Calculated properties

Q: What does PBE+D3(BJ) give for orthorhombic ZnGeN2 (Pna21) (+3% shear strain between [001] and [010])?
A: The hole mass (harmonic mean over directions) is 0.449 m_e, the energy relative to the unstrained cell is 2.667 meV/atom and the shear stress is 2.549 GPa.

Q: What does MS2 give for hexagonal boron nitride (shear strain of +5.4% between the [1-100] and [11-20] directions)?
A: The hole mass (harmonic mean over directions) is 1.281 m_e.

Task: estimate the r2SCAN result for Li3Ag2F5 (Immm, orthorhombic) (+1.6% equibiaxial strain in (001)).
Answer: hole mass (harmonic mean over directions) 2.552 m_e

Task: estimate the PW91 result for LaLuSc2O6 (R3, rhombohedral) (remark: doubtful).
Answer: hole mass (harmonic mean over directions) 2.284 m_e

Task: estimate the r2SCAN result for lithium scandium oxide (I41/amd, tetragonal) (remark: doubtful).
Answer: hole mass (harmonic mean over directions) 1.415 m_e

Task: estimate the PBE+D3(BJ) result for W2S3Te (P3m1) (-3.6% uniaxial strain along [1-100], other dimensions held).
Answer: hole mass (harmonic mean over directions) 0.890 m_e, energy relative to the unstrained cell 19.14 meV/atom and uniaxial stress, positive in tension -9.257 GPa

Task: estimate the PBE result for Ge3Si3N8 (C2) (+1.2% biaxial strain in the (010) plane) (remark: doubtful).
Answer: hole mass (harmonic mean over directions) 1.436 m_e and energy relative to the unstrained cell 2.910 meV/atom

Q: What does PBE give for Li8HfO6 (R-3, rhombohedral)?
A: The hole mass (harmonic mean over directions) is 1.250 m_e.